{"formula": "Rb2TlTaSe4", "sg": "I-42m", "xc": "MACE-MPA-0 (machine-learned potential)", "volume [Å³ per atom]": 35}
{"formula": "Ga2AlNP2", "sg": "I-4m2", "case": "+3% uniaxial strain along [001], other dimensions held", "xc": "revPBE0", "calculated band gap [eV]": 2.0}